First-principles data

At the HSE level, a N monovacancy neighboring a P-on-Si substitution (V_N–P_Si) in beta-trisilicon tetranitride (charge +1, spin 1/2, on the N site with 3 Si at a mean 1.74 Å, about C1 symmetry, nucleus: N with 1 P at 1.68 Å and 2 Si at 1.75 to 1.77 Å, 1.68 Å from the atom with the most spin) (remark: this charge is never the stable one) shows a l = 1 component of the spin population in the atom's PAW sphere of 0.026 electrons.
According to HSE, F on O's site next to Sn on Si's site in α-quartz SiO2 [P3221] (charge 0, spin 1/2, about C1 symmetry, nucleus: O with 2 Si at 1.62 to 1.63 Å, 2.75 Å from the atom with the most spin) has a l = 1 component of the spin population in the atom's PAW sphere of 0.044 electrons.
At the HSE level, Mg on Al's site next to a vacancy of O in alpha-Al2O3 [R-3c] (charge 0, spin 1/2, about C1 symmetry, nucleus: O with 4 Al at 1.85 to 2.00 Å, 1.96 Å from the atom with the most spin) shows a l = 1 component of the spin population in the atom's PAW sphere of 0.025 electrons.
According to HSE, a Cr-on-Hf substitution (Cr_Hf) in monoclinic hafnium(IV) oxide [P2₁/c] (charge +1, spin 1/2, about C1 symmetry, nucleus: O with 1 Cr at 1.77 Å and 2 Hf at 2.15 to 2.19 Å, 1.77 Å from the atom with the most spin) has a l = 1 component of the spin population in the atom's PAW sphere of -0.001 electrons.